At the PBEsol+D3(BJ) level, a sheet of GaSe (two layers, turned 180°, Se over Se) shows an electron affinity χ of 3.85 eV.
According to DFT (LDA), a sheet of PbSnSe2 (remark: doubtful) has an electron affinity χ of 5.18 eV.